We ran PET-OMat-S (machine-learned potential) on K2Rb2HClBr2 (P2/m) and found that its mixing enthalpy with respect to P2/m K4HClBr2 and P2/m Rb4HClBr2 is 8.879 meV/atom.